rev-vdW-DF2 run on W4PI (P4mm) finished: density of states N(E) averaged over approximately E_F ± 0.2 eV = 0.679 states/eV per atom
PET-OMat-S (machine-learned potential) run on ZrNbN2 (P-6m2), +3.6% [11-20] uniaxial strain finished: total energy per atom referenced to zero strain = 17.69 meV per atom, uniaxial stress σ (positive in tension) = 13.34 GPa